r²SCAN+rVV10 gives Ba6Pt2P (C2/m) a L* (CIELAB colour) of 58, a CIELAB a* of 7, a CIELAB yellow-blue coordinate b* of 12 and a CIE 1976 a,b chroma of 14.
HSE06 hybrid DFT gives SnGe₂Br₆ (P3̄m1) a computed minimum direct energy gap of 2.62 eV, a computed energy gap including spin-orbit interaction of 2.56 eV and a computed spin-orbit-corrected direct band-gap energy of 2.57 eV.
r2SCAN meta-GGA predicts that LaY₂Al₂ (P4/mbm) has a shortest Al–Al distance of 2.74 angstrom, a first-neighbor distance r(Y–Al) of 3.13 angstrom and a first-neighbor distance r(La–Al) of 3.46 angstrom.
r²SCAN+rVV10 predicts that coloradoite (mercury(II) telluride) has an ε″ (interband, 3 eV) of 7.5 and an ε″ (interband, 5 eV) of 7.5.
r2SCAN meta-GGA predicts that Na₂CuAlAs₂ (Ibam) has a hole effective mass along [001] of 0.22 mₑ, an effective mass of holes in the a direction of 0.43 mₑ and a hole effective mass along [010] of 3.4 mₑ.
r2SCAN meta-GGA gives Zr2TcIr (Fm-3m) a mean Bader atomic volume of zirconium of 12.8 Å^3, a mean Bader atomic volume of technetium of 20.4 Å^3 and a mean Bader atomic volume of iridium of 24.4 Å^3.
HSE06 hybrid DFT predicts that ZrTi4N6 (Cmcm) has a computed Eg of 0.00 eV.
r²SCAN+rVV10 predicts that C4H8Cl3MoO2 (P-1) has a ∂Eg/∂p of -31.7 meV/GPa, a computed ∂Eg/∂(ln V) of 0.42 eV, a computed volume deformation potential of the minimum direct band gap of 0.40 eV, a normalized volume derivative of the magnetic moment, (V/M)(dM/dV) of 0.08 and a bulk modulus (K) of 13.4 GPa.
r2SCAN meta-GGA predicts that the 99Ru Mössbauer spectrum of YSc₅Ru₄ (P4/mmm) has a mean IS (vs. metallic Ru) of -0.10 mm/s.
r2SCAN meta-GGA gives Na₄PdTi₃S₈ (Pm) a volume of 18.5 Å^3/atom.
r²SCAN+rVV10 gives C₁₁H₁₂O₅ (Cc) an energy above the ground-state hull of 268 meV per atom, an atomisation energy per atom of 4.86 eV per atom and a mass density of 1.52 g cm⁻³.
r2SCAN meta-GGA predicts that TiVMn₂ (P4/mmm) has a Ti 3d electron count per atom (filled states) of 3.0, an EF-referenced center of mass of the occupied Ti 3d partial DOS of -1.77 eV, a V 3d electron count per atom (filled states) of 3.9, an EF-referenced center of mass of the occupied V 3d partial DOS of -1.99 eV, a Mn 3d electron count per atom (filled states) of 5.9 and an EF-referenced center of mass of the occupied Mn 3d partial DOS of -2.18 eV.
r²SCAN+U+rVV10 predicts that C₁₄H₁₈N₂Ni₂O₁₄ (P1̄) has an elastic stiffness constant C11 of 92.1 GPa, an elastic stiffness constant C12 of 31.8 GPa, an elastic stiffness constant C13 of 31.4 GPa, an elastic stiffness constant C22 of 38.2 GPa, an elastic stiffness constant C23 of 31.1 GPa and an elastic stiffness constant C33 of 44.3 GPa.
r2SCAN meta-GGA gives Ca₃Ag₂Zn₄ (C2/m) an incompressibility of 46 GPa.
r²SCAN+rVV10 predicts that Ba2AuSb (P4/mmm) has a volume of 34.6 Å^3/atom.
r2SCAN meta-GGA gives Y2SnN (R-3m) an optical reflectivity R at 450 nm of 54 %, an optical reflectivity R at 550 nm of 51 %, an optical reflectivity R at 633 nm of 53 % and an optical reflectivity R at 650 nm of 53 %.